- Cu2Ba2Se3 in No. 55: DFT (r2SCAN) formation energy -1.41 eV/atom